DFT results

| Crystal | System | Theory | Remark | Result |
|---|---|---|---|---|
| the reaction Mo(PhEt)* + O* → Mo(cyclo[C(CHCH3)CHCHCHCHCH])* + OH* on Mo(110) | PhEt: ethylbenzene | optB88-vdW//rev-vdW-DF2 | this method puts whole depositions too far uphill | reaction energy for separately adsorbed reactants and products 0.71 eV |
| clean Ru(0001) | reaction Ru(chd)(CO)3 → Ru(chd)(CO)2* + CO* (Ru(chd)(CO)3 = tricarbonyl(1,3-cyclohexadiene)ruthenium) at a full inhibitor layer of bis(dimethylamino)dimethylsilane (bound by SiMe2(NMe2)2 → SiC6H17N2* + ½ H2; 1.9 per nm²), 1.57 nm² cell | r²SCAN+rVV10 | not checked against measurements; the inhibitors move aside, over an unknown barrier | reaction energy from the separated reactants to the adsorbed products -2.94 eV |